Simulation summary

| compound | space group | theory | ΔE_f [eV/atom] |
|---|---|---|---|
| Ca5Ni2Sb6 | Pbam | PBE | -0.64 |